Calculated properties

Q: What does RPBE give for Sc2TaNbN4 (P-6m2, hexagonal) (P-6m2 chemical order, 20% hetero-pairs)?
A: The electronic density of states near the Fermi level (within about 0.4 eV) is 0.297 states/eV per atom.

Task: estimate the PBE+D3(BJ) result for Sn5CdO6 (Pm, monoclinic) (fixed Sn5ZnO6 cell).
Answer: electronic density of states near the Fermi level (within about 0.4 eV) 0.098 states/eV per atom